Calculated properties

[AM05] SrSb2Sc2O7 (space group R32): CBM effective mass = 1.52 m0